Calculated properties

Q: What does RPBE//rev-vdW-DF2 give for the reaction CF4* → CF3* + F* on W(110) (remark: not checked against measurements)?
A: The reaction energy (each species adsorbed separately) is -1.00 eV.

Q: What does transition-state theory on RPBE//r2SCAN+rVV10 give for the reaction O-Si(OEt)3* + H2O → O-Si(OH)(OEt)2* + EtOH (co-reactant's ligand exchange; following O-H* + Si(OEt)4 → O-Si(OEt)3* + EtOH; the grafted Si is bonded to one O of the surface) on α-cristobalite SiO2(101) surface with a single-silanol density of 4.9 nm⁻² (1.63 nm² cell) (remark: r2SCAN+rVV10 missed its lab check on barriers; a higher saddle may lie on the way)?
A: The log10 of the rate constant of crossing the barrier in s⁻¹ (from the adsorbed state, 300 °C) is -2.1 and the log10 of the rate constant of crossing the barrier in s⁻¹ (from the adsorbed state, 400 °C) is -0.1.

Q: What does r2SCAN on HSE06 geometries give for the La–W complex (La_Hf–W_Hf) in ordered Hf0.5Zr0.5O2 [Pc] (polar orthorhombic phase, Hf and Zr in alternate (001) planes, charge -2, spin 3/2, about C1 symmetry)?
A: The net spin on all the Hf atoms is 0.04 electrons, the net spin on all the La atoms is 0.01 electrons, the net spin on all the O atoms is 0.64 electrons, the net spin on all the W atoms is 2.12 electrons and the net spin on all the Zr atoms is 0.19 electrons.

Task: estimate the r2SCAN meta-GGA result for a F interstitial in inverse spinel O4SnZn2 [P4122] (remark: the spin is unsure; a lower state may be missing).
Answer: unpaired electrons (charge -1) 0.0

Task: estimate the HSE06 hybrid DFT result for the Ti–Zr complex (Ti_Hf–Zr_Hf) in monoclinic HfO2 [P21/c] (charge +1, spin 1/2, about C1 symmetry, nucleus: O with 3 Hf at 2.15 to 2.24 Å and 1 Ti at 2.24 Å, 2.83 Å from the atom with the most spin).
Answer: net p spin on the atom (in its PAW sphere) 0.016 electrons

Q: What does r2SCAN ΔSCF on r2SCAN+rVV10 geometries give for a surface O atom (bonded to 2 Ga, and to Ga of the adsorbate; 2.1 Å below the adsorbate-free surface's top heavy atom) beside the adsorbed product of the step O-GaMe2* → O-Ga(CH2)* + CH4 (earlier: GaMe3 binds at O-H and loses Me as CH4) on hydroxylated β-Ga2O3(010), with 5.8 terminal OH and 5.8 bridging OH per nm² (coverage 0.73 per nm²) (remark: its lab check passed, but had no case like this; the product may have lower forms)?
A: The core-level O 1s binding energy (from the vacuum level of the adsorbate-free surface, calibrated to one measured line) is 535.86 eV, the core-level O 1s binding-energy shift (relative to the substrate's own line) is 0.12 eV, the initial-state part of the O 1s shift (relative to the substrate's own line) is -0.17 eV and the final-state (screening) part of the O 1s shift (relative to the substrate's own line) is 0.29 eV.

Task: estimate the rev-vdW-DF2//r2SCAN+rVV10 result for the reaction O-H* + Ta(NMe2)5 → O-Ta(NMe2)4* + HNMe2 (first ligand exchange) on hydroxylated wurtzite ZnO(0001), OH_br density = 5.6 nm⁻² (br = bridging) (1.08 nm² cell) (remark: not checked against measurements; the polar slab has an unscreened field).
Answer: adsorption energy before reaction (negative if bound) -1.16 eV, reaction energy (from the separated reactants to the separated products) -0.26 eV, reaction energy (from the separated reactants to the separated products, at the best site found) -2.18 eV, reaction energy (from the separated reactants to the adsorbed products, before desorption) -1.09 eV and desorption energy of the gaseous product 0.83 eV

Q: What does RPBE ΔSCF on r2SCAN+rVV10 geometries give for a surface Pd atom (bonded to 9 Pd, and to 2 C of the adsorbate; 0.3 Å above the adsorbate-free surface's top heavy atom) beside intact adsorbed Ru(EtCp)2 on adsorbate-free Pd(111) (coverage 0.95 per nm²) (remark: its lab check passed, but had no case like this; partly dissociated, with a bond stretched by over 18%)?
A: The core-level Pd 3d5/2 binding energy (from the Fermi level, calibrated to one measured line) is 335.58 eV and the core-level Pd 3d5/2 binding-energy shift (relative to the substrate's own line) is 0.49 eV.

Q: What does DD-r2SCAN give for the C–vacancy complex (C_N–V_Al) in 2H-AlN (net spin 0 μB at charge +2 and 1 μB at charge +1) (remark: it has rearranged away from the named sites; the same atoms are lower as another defect; one charge is never the lowest (negative U); an unsure charge correction)?
A: The transition level above valence band (+2/+1) is 3.18 eV and the transition level below conduction band (+2/+1) is 3.47 eV.

Task: estimate the rev-vdW-DF2 result for AlH(CH3) adsorbed on Al/Rh-terminated RhAl(110) precovered with 15.8 Rh per nm² (1.01 nm² cell) (remark: a bond is so stretched that an adsorbate may be little more than its pieces; a pose with a barely broken bond is lower; an adsorbed state may be short-lived).
Answer: shortest bond from adsorbate Al to surface Rh 2.42 Å, shortest bond from adsorbate H to surface Rh 1.60 Å, Al-C bond length within the adsorbate 1.95 Å and C-H bond length within the adsorbate 1.10 Å

Q: What does r2SCAN+rVV10 give for H-saturated Ge(111) (one H bonded to each top Ge atom) after 4.8 HCl per nm² have been adsorbed (1.25 nm² cell) (remark: a rebuilt layer, which a real surface needn't reach)?
A: The mean Bader charge before the modification (lifted surface Ge bonded to 1 Cl of the added atoms) is 0.00 e, the mean Bader charge after the modification (lifted surface Ge bonded to 1 Cl of the added atoms) is 0.47 e, the mean length of the intact back bonds to Ge before the modification (lifted surface Ge bonded to 1 Cl of the added atoms) is 2.438 Å and the mean length of the intact back bonds to Ge after the modification (lifted surface Ge bonded to 1 Cl of the added atoms) is 2.439 Å.

Task: estimate the HISS result for Ge on Si's site near the interface of pseudomorphic Si0.5Ge0.5 on Si(001) (3.4 Å into the Si from interface 1, at a site bonded to 4 Si) (remark: one site in one model; shallow levels aren't counted).
Answer: stable charge across the gap of Si0.5Ge0.5 0.00 e

Q: What does r2SCAN+rVV10 give for a C atom (bonded to 2 O and C) of intact adsorbed acetic acid on TiO2(101) (anatase, clean surface) (coverage 0.86 per nm²)?
A: The shortest bond length C-O is 1.24 Å, the longest bond length C-O is 1.30 Å, the bond length C-C is 1.49 Å and the height above the adsorbate-free surface's top heavy atom is 2.0 Å.

Q: What does r2SCAN meta-GGA give for CZr [Fm-3m] (in tension along [100], other stresses relaxed) (remark: past the first instability in r2SCAN)?
A: The transverse strain (along [010], at 25% tensile strain) is -2.7 % and the transverse strain (along [010], at 27.5% tensile strain) is -2.9 %.

Q: What does LAK on r2SCAN geometries give for an O atom (bonded to 3 In; 3.25 Å from the defect) at an O vacancy holding two H (charge 0; as two H on metals; the missing O was bonded to 3 In; nearest metals In at 2.2 Å, In at 2.3 Å, In at 2.4 Å, In at 3.2 Å and In at 3.2 Å) in In2O3 (amorphous) (remark: such values missed their lab check; a learned potential made the glass)?
A: The quadrupole coupling C_Q of ¹⁷O is 5.66 MHz.

Q: What does HISS give for an As dangling bond (backed by two Ga and one Al) with added SH near the interface of Al2O3 on As-terminated GaAs(001) (1.0 Å into the GaAs from interface 2, the lower As-terminated (001) face of GaAs against Al2O3) (remark: one site in one model; shallow levels aren't counted; a lower structure may be missing; the passivant also bonds to other atoms)?
A: The stable charge across the gap of GaAs is 0.00 e.

Task: estimate the r2SCAN+rVV10 result for GaN, layered hexagonal, buckling suppressed by constraint, cation-site dopants Be (8.33%) and Si (8.33%) (stress-free, one quasi-random Ga40Be4Si4N48 cell).
Answer: mean Bader charge of Ga 1.70 e, mean Bader charge of Be 1.74 e, mean Bader charge of Si 3.13 e and mean Bader charge of N -1.82 e

Q: What does RPBE//rev-vdW-DF2 give for the reaction Al(CH3CH(CH2)CH3)3* → Al(CH3CH(CH2)CH3)2* + CH3CH(CH2)CH3* on Al-terminated θ-CuAl2(001) precovered with 5.5 I per nm² (1.83 nm² cell) (remark: it may split as it lands; the surface itself rearranges; the layer rearranges into a higher form than its reference, and a lower one may exist; the search may have missed a lower arrangement of the layer; only an estimate, as no saddle converged; the reactant is unbound in this method, so this means little)?
A: The activation barrier from the adsorbed reactant is 1.45 eV.

Q: What does r2SCAN+rVV10 give for (0001)-oriented wurtzite Al0.67Sc0.33N between shorted (110)-oriented tungsten electrodes (8 cation planes thick, ordered alloy with zigzag chains of the rarer cation, bcc W strained to fit the film, abrupt single-domain model, with 1/3 N added for each outermost cation at its top interface, polarized away from the top interface) (remark: the same calculation in HSE06 missed its lab check)?
A: The electron barrier (interface that the polarization points away from) is 1.24 eV, the electron barrier (interface that the polarization points toward) is 1.49 eV, the hole barrier (interface that the polarization points away from) is 2.08 eV and the hole barrier (interface that the polarization points toward) is 1.83 eV.

Task: estimate the r2SCAN meta-GGA result for Co [Fm-3m] (in shear on (111) along [1-10], other stresses relaxed).
Answer: true shear stress (at 1.4% shear strain) 1.04 GPa, true shear stress (at 3.5% shear strain) 2.57 GPa, true shear stress (at 7% shear strain) 4.57 GPa, true shear stress (at 8.8% shear strain) 5.27 GPa, true shear stress (at 10.5% shear strain) 5.67 GPa and true shear stress (at 11.4% shear strain) 5.65 GPa

Task: estimate the harmonic transition-state theory on optB88-vdW//rev-vdW-DF2 result for the surface reaction SiH2I2_ads → SiH2I_ads + I_ads on Ti5Si3(0001), Si/Ti termination (remark: the same calculation in rev-vdW-DF2 missed its lab check on barriers; the program warned about an electronic state; an adsorbate has partly split; it probably has a faster way to split).
Answer: log10 of the forward rate constant in s⁻¹ (200 °C) 9.1, log10 of the forward rate constant in s⁻¹ (300 °C) 9.7 and log10 of the forward rate constant in s⁻¹ (400 °C) 10.1

Task: estimate the rev-vdW-DF2 on r2SCAN+rVV10 geometries result for the reaction Si-O + HCl → Si-Cl + H-O of one molecule with one Si-O bond in Si28B6P4O75 model of BPSG with three B and two P for every 14 Si (at one 1.61 Å bond picked as typical, with the attacked Si bonded to 4 O, and the leaving O to 2 Si at an angle of 147° to the bond) (remark: barely checked against measurements; the glass is a bond-switching model; probably about 0.2 eV too low, to judge by coupled cluster on molecules; the highest of 2 saddles).
Answer: transition-state energy (relative to the free gas and the empty glass) 1.54 eV and activation barrier (from the molecule's lowest state beside the bond) 1.83 eV

Task: estimate the G0W0@ωB97X-D3(BJ)//ωB97X-D3(BJ) result for gaseous IrCl(NH2) (name: amidochloroiridium) (remark: not checked against measurements; a ground state's spin is unsure).
Answer: binding energy of occupied level 7 (counted from the highest, with levels of like energy grouped) 10.5 eV, binding energy of occupied level 8 (counted from the highest, with levels of like energy grouped) 11.4 eV, binding energy of occupied level 9 (counted from the highest, with levels of like energy grouped) 11.4 eV, binding energy of occupied level 10 (counted from the highest, with levels of like energy grouped) 12.0 eV, binding energy of occupied level 11 (counted from the highest, with levels of like energy grouped) 12.3 eV and binding energy of occupied level 12 (counted from the highest, with levels of like energy grouped) 13.0 eV

Task: estimate the rev-vdW-DF2 result for the band of the rock of CH3 bonded to N (the 3rd highest in wavenumber of 3 such; 2 modes per cell) at the reacting site after the step SiMe3(NMe2) → SiMe3* + NMe2* on clean p(2×2)-reconstructed Si(100) surface with asymmetric dimers (1.2 nm² cell) (remark: not checked against measurements; the product may have lower forms).
Answer: infrared intensity (per cell, field normal to the surface) 0.4 km/mol